DFT results

tetragonal TaNb$_{2}$Si$_{2}$ (P4/mbm) by r2SCAN meta-GGA => imaginary part of the interband dielectric function at 0.5 eV 57, imaginary part of the interband dielectric function at 0.75 eV 39, imaginary part of the interband dielectric function at 1 eV 39, imaginary part of the interband dielectric function at 1.25 eV 29, imaginary part of the interband dielectric function at 1.5 eV 28, imaginary part of the interband dielectric function at 2 eV 23
Hf2InAl (P4/mmm) by r2SCAN meta-GGA => imaginary part of the interband dielectric function at 3 eV 15, imaginary part of the interband dielectric function at 5 eV 11
trigonal CrRh$_{2}$O$_{6}$ (P$\bar{3}$1m) by r2SCAN meta-GGA => imaginary part of the interband dielectric function at 0.5 eV 43, imaginary part of the interband dielectric function at 0.75 eV 24, imaginary part of the interband dielectric function at 1 eV 14, imaginary part of the interband dielectric function at 1.25 eV 7.1, imaginary part of the interband dielectric function at 1.5 eV 3.8, imaginary part of the interband dielectric function at 2 eV 5.1
YPtIn (P-62m) by r2SCAN meta-GGA => imaginary part of the interband dielectric function at 3 eV 11, imaginary part of the interband dielectric function at 5 eV 7.9